RbMgAgTe2 in I-4m2, No. 119 | DFT (PBEsol) (remark: without LO-TO splitting) | top zone-centre optical mode: 255 cm⁻¹
Au2InScSe3S in P1, No. 1 | r2SCAN meta-GGA (remark: without LO-TO splitting) | top zone-centre optical mode: 341 cm⁻¹